DFT results

A surface Zr atom (bonded to 6 O, and to N of the adsorbate; 1.0 Å below the adsorbate-free surface's top heavy atom) beside the adsorbed product of the step O-H* + Zr(NMe2)4 → O-Zr(NMe2)3* + HNMe2 on hydroxylated monoclinic ZrO2(001), with 7.5 bridging OH per nm² (coverage 0.93 per nm²) was studied in r2SCAN ΔSCF on r2SCAN+rVV10 geometries (remark: its lab check passed, but had no case like this; the product may have lower forms; less sure for a transition metal in a compound), where its binding energy offset of the zirconium 3d5/2 photoemission peak from the substrate's own peak equals -0.14 eV, its initial-state contribution to the Zr 3d5/2 core-level shift relative to the substrate peak equals -0.15 eV and its Zr 3d5/2 final-state shift vs. the substrate line equals 0.01 eV.
A Zr atom (in C6H18N3Zr; bonded to 3 N, and to 2 O of the surface) of the adsorbed product of the step O-Zr(NEtMe)3* + NH3 → O-Zr(NH2)(NEtMe)2* + HNEtMe (earlier: Zr(NEtMe)4 binds at O-H and loses NEtMe as HNEtMe) on α-cristobalite SiO2 (101) with silanol number α_OH = 4.9 nm⁻² (single silanols) (coverage = 0.61/nm2) was studied in PBEsol ΔSCF on r2SCAN+rVV10 geometries (remark: not checked against measurements; the product may have lower forms; less sure for a transition metal in a compound), where its core-level Zr 3d5/2 binding-energy shift (relative to Zr bonded to 4 N in gaseous Zr(NEtMe)4) equals 1.02 eV.
Within PBEsol ΔSCF on r2SCAN+rVV10 geometries, a Zr atom (in Cl3Zr; bonded to 3 Cl, and to 2 O of the surface) of the adsorbed product of the step O-H* + ZrCl4 → O-ZrCl3* + HCl on a-HfO2 with OH coverage of 6.7 nm⁻² (coverage = 0.84/nm2) (remark: not checked against measurements; one small patch, and a learned potential made the glass; the product may have lower forms; less sure for a transition metal in a compound) is found to have a Zr 3d5/2 binding energy shift relative to Zr bonded to 4 Cl in gas-phase ZrCl4 of -2.91 eV.
A Zr atom (in Cl2Zr; bonded to 2 Cl, and to 3 N of the surface) of reacted ZrCl4 (split into Cl2Zr (on N and Si) and 2 × Cl (on Si)) on bare β-Si3N4 (10-10) surface (coverage = 0.76/nm2) was studied in HSE06 ΔSCF on r2SCAN+rVV10 geometries (remark: not checked against measurements; other products may be lower; less sure, as electrons probably drifted into a level that the hole pulls down; less sure for a transition metal in a compound), where its Zr 3d5/2 binding energy shift relative to Zr bonded to 4 Cl in gas-phase ZrCl4 equals -1.56 eV.
Within r2SCAN ΔSCF on r2SCAN+rVV10 geometries, a Zr atom (bonded to 4 N, and to N of the surface) of intact adsorbed Zr(NMe2)4 on Si(100)-(2×1), with one NH2 and one H on each dimer, and every NH2 on the same side of the row (coverage 0.85 per nm²) (remark: not checked against measurements; less sure for a transition metal in a compound) is found to have a zirconium 3d5/2 core-level binding energy shift relative to Zr with 4 N neighbours in gaseous Zr(NMe2)4 of -0.98 eV, an initial-state part of the Zr 3d5/2 shift (relative to Zr bonded to 4 N in gaseous Zr(NMe2)4) of 0.07 eV and a final-state (screening) part of the Zr 3d5/2 shift (relative to Zr bonded to 4 N in gaseous Zr(NMe2)4) of -1.05 eV.
A Zr atom (bonded to 4 Cl, and to N and 2 Ta of the surface) of intact adsorbed ZrCl4 on clean c-TaN(100) with a distorted structure (coverage = 0.65/nm2) was studied in RPBE ΔSCF on r2SCAN+rVV10 geometries (remark: not checked against measurements; the thin slab distorts; the surface is metastable, as it has a lower form; the slab is probably too thin, so it may be 0.4 eV off; less sure for a transition metal in a compound), where its XPS chemical shift of Zr 3d5/2 vs. Zr bonded to 4 Cl in ZrCl4(g) (adsorbate-free surface work function added) equals -5.93 eV.
A Zr atom (bonded to H, 3 N and C, and to 2 Ru of the surface) of intact adsorbed ZrCp(NMe2)3 on uncovered (0001) face of ruthenium (coverage = 0.99/nm2) was studied in PBEsol ΔSCF on r2SCAN+rVV10 geometries (remark: not checked against measurements; partly dissociated, with a bond stretched by over 18%; less sure for a transition metal in a compound), where its core-level Zr 3d5/2 binding-energy shift (relative to Zr bonded to 3 N and 5 C in gaseous ZrCp(NMe2)3, after adding the adsorbate-free surface's work function) equals -0.28 eV.
Within HSE06 ΔSCF on r2SCAN+rVV10 geometries, a Zr atom (in a molecule with no bond to the surface; bonded to 3 N and 5 C) of intact adsorbed ZrCp(NMe2)3 on (0001)-oriented α-Al2O3 with its surface hydroxylated to 15.3 bridging OH per nm² (coverage = 0.73/nm2) (remark: not checked against measurements; less sure for a transition metal in a compound) is found to have a ΔBE Zr 3d5/2 vs. isolated ZrCp(NMe2)3 molecule (Zr bonded to 3 N and 5 C) of -0.87 eV.